Computed values

According to r2SCAN+rVV10, a (010)-oriented surface of CsVSSe2 in No. 2 (19.7 Å film) has an EA of 2.93 eV.
According to HSEsol, the (11-20) surface of GaSiO3 in P-31m (4.7 Å film) (remark: doubtful: the cells may differ in a second way, such as a distortion that only some of them made, so their differences needn't come from the stated change) has an EA of 3.17 eV.
According to v2-sregTM, a slab cut parallel to the (110) plane of beryllium tin antimonide BeSnSb2 (about 11 Å thick (on the ordered crystal's own axes), with As for the outermost Sb) has an EA of 4.68 eV.
At the TASK level, a 2D sheet of Sb6Se4Te5 in No. 12 (1 layer) shows an EA of 4.04 eV.
At the DFT-HSE06 level, a (10-11)-oriented surface of lithium uranium oxide Li6UO6 in No. 166 (5.2 Å film) shows an EA of 1.52 eV.
According to DFT-r2SCAN, a (11-20)-oriented surface of AlB3As4 in No. 160 (7.0 Å film) has an EA of 4.52 eV.
According to DFT-PBEsol, a (100)-oriented surface of ordered CdS0.5Te0.5 in No. 31 (13.1 Å film) has an EA of 4.24 eV.
At the WC level, a 2D sheet of ordered AlTe0.5Se0.5 shows an EA of 3.48 eV.